Calculated properties

According to r2SCAN with HSE06 band edges, a film of ZrZn on β-Ga2O3(001) (remark: this method failed its lab check) has a Schottky barrier to the conduction band of -0.02 eV and a Schottky barrier to the valence band of 4.21 eV. At the r2SCAN with HSE06 band edges level, a film of erbium monosilicide on O-terminated diamond(100) (remark: this method failed its lab check; 4f levels left out) shows a Schottky barrier to the conduction band of 4.49 eV and a Schottky barrier to the valence band of 0.80 eV. According to r2SCAN+rVV10 with HSE06 band edges, P63/mmc Mg(0001) on I-42d CdSiAs2(110) (remark: this method failed a lab check: a barrier's change between two metals on one substrate) has a Schottky barrier to the conduction band of 0.53 eV and a Schottky barrier to the valence band of 0.92 eV. According to HSE, hafnium replacing nickel at the NiSi0.5Ge0.5(10-1)-on-Si0.5Ge0.5(111) interface (impurity sheet density 1.88×10¹⁴ cm⁻²) (remark: another sort of site lies lower; a lone dopant may differ; an idealized interface; the same calculation in r2SCAN failed its lab check) has an electron Schottky barrier height of 0.63 eV and a Schottky barrier height for holes of 0.29 eV. At the r²SCAN level, P occupying the Si site at the junction of C49 TiSi2(021) with Si(110) (impurity sheet density 1.19×10¹⁴ cm⁻²) (remark: an idealized interface; this method failed its lab check) shows an electron Schottky barrier height of 0.42 eV and a Schottky barrier height for holes of 0.36 eV. At the r2SCAN with HSE06 band edges level, a film of Pd2As on gallium nitride (000-1) (remark: this method failed its lab check) shows a Schottky barrier to the conduction band of 2.55 eV and a Schottky barrier to the valence band of 0.60 eV. According to r2SCAN+rVV10 with HSE06 band edges, BST50(110) [perovskite (100)] with an antimony(01-15) overlayer (remark: this method failed a lab check: a barrier's change between two metals on one substrate) has a Schottky barrier to the conduction band of 0.50 eV and a Schottky barrier to the valence band of 2.81 eV. According to r2SCAN with HSE06 band edges, Sc3FeC4 on AlGaN2(10-10) (remark: this method failed its lab check) has a Schottky barrier to the conduction band of 1.88 eV and a Schottky barrier to the valence band of 2.30 eV. At the r2SCAN+rVV10 with HSE06 band edges level, a Cu3Au(111)/corundum-structured alumina(11−20) stack shows a Schottky barrier to the conduction band of 3.43 eV. According to r2SCAN+rVV10 with HSE06 band edges, Mo(110) on Ga2O3(100) (β-gallia structure) has a Schottky barrier to the conduction band of 0.04 eV. According to r2SCAN with HSE06 band edges, a film of TiNi3 on AlGaN2(000-1) (remark: this method failed its lab check) has a Schottky barrier to the conduction band of 2.52 eV and a Schottky barrier to the valence band of 1.66 eV. According to r2SCAN with HSE06 band edges, a film of HfRh on 6H-SiC(000-1) (remark: this method failed its lab check) has a Schottky barrier to the conduction band of 1.88 eV and a Schottky barrier to the valence band of 1.03 eV. According to r2SCAN with HSE06 band edges, a film of zirconium disilicide on AlGaN2(0001) (remark: this method failed its lab check) has a Schottky barrier to the conduction band of 0.95 eV and a Schottky barrier to the valence band of 3.24 eV. According to r2SCAN with HSE06 band edges, a film of tantalum diboride on gallium arsenide (100) (remark: this method failed a lab check: a barrier's change between two contacts on one III–V crystal; this method failed a lab check: a barrier's change between two nitrides or other such compounds on Si or Ge) has a Schottky barrier to the conduction band of 0.56 eV and a Schottky barrier to the valence band of 0.67 eV. At the r2SCAN with HSE06 band edges level, a film of ZrCu5 on 6H-SiC(0001) (remark: this method failed its lab check) shows a Schottky barrier to the conduction band of 1.42 eV and a Schottky barrier to the valence band of 1.49 eV. At the r2SCAN with HSE06 band edges level, a film of Pd5B2 on gallium nitride (0001) (remark: this method failed its lab check) shows a Schottky barrier to the conduction band of 1.22 eV and a Schottky barrier to the valence band of 1.93 eV.